DFT results

optPBE-vdW run on Zr2TiHfSe2Te6 in P1, #1 (remark: doubtful: it includes the strain energy of another functional's geometry) finished: energy relative to the composition-weighted average of HfZrSeTe3 and TiZrSeTe3 in their Cm forms = 2.553 meV per atom